At the r2SCAN+rVV10 level, La substituting for Hf paired with an O vacancy at the 180° domain wall on (100) in polar orthorhombic (Pca2₁) Hf0.5Zr0.5O2 (tetragonal distortion pattern reversed, polar layers aligned, cation layers alternating along c, charge state +1, defect pair at (0, 0, 0) and (-0.25, -0.25, 0.25) in the nonpolar parent cell, 3-fold coordinated O site, wall area 51 Å² per pair) (remark: not checked against measurements; uncorrected for its images' field, which can attract the wall) shows a size of its energy difference between the two domains of 0.006 eV. According to r2SCAN on r2SCAN+rVV10 geometries, a vacancy of O at the 180° domain wall on (100) in polar orthorhombic (Pca21) Hf0.5Zr0.5O2 (with the tetragonal pattern reversed and the polar layers in register, cations ordered in planes that alternate along c, charge +1, defect at (0.25, 0.75, 0.25) of the non-polar parent's cell, 3-fold O site, one defect per 51 Å² of wall) (remark: not checked against measurements; uncorrected for its images' field, which can attract the wall) has a size of its energy difference between the two domains of 0.005 eV. According to LDA on r2SCAN+rVV10 geometries, 180° domain wall on (100) in ferroelectric orthorhombic Pca2_1 HfO2 with Al substituted for Hf at the wall (tetragonal mode preserved across the wall, polar layers in registry, charge state -1, defect at (0, 0, 0) in the nonpolar parent cell, one defect per 51 Å² of wall) (remark: not checked against measurements; uncorrected for its images' field, which can attract the wall) has a size of its energy difference between the two domains of 0.006 eV.